Task: estimate the r2SCAN+rVV10 result for the reaction Ge-O-H* + SiH3(NiPr2) → Ge-O-SiH3* + HNiPr2 (next cycle's ligand exchange; following O-H* + GeCl4 → O-GeCl3* + HCl and then O-GeCl3* + H2O → O-GeCl2(OH)* + HCl and then O-GeCl2(OH)* + H2O → O-GeCl(OH)2* + HCl and then O-GeCl(OH)2* + H2O → O-Ge(OH)3* + HCl; the grafted Ge is bonded to one O of the surface) on (101) surface of α-cristobalite SiO2 with 4.9 Q³ silanols per nm² (1.63 nm² supercell) (remark: the saddle covers only a later part of the step; so low a frequency is only rough).
Answer: imaginary wavenumber of the transition state (lower limit) 71 1/cm